Calculated properties

We ran rev-vdW-DF2 on the P/W(110) penetration TS (1.8 P atoms/nm², between its most stable site on the surface and that 2.15 to 4.3 Å deep) (remark: the saddle leads to a state with a displaced host atom) and found that its height h of P above the top atoms of the bare surface is -4.04 Å, its minimum P–W interatomic distance is 2.13 Å and its QTAIM charge of P is -0.88 e.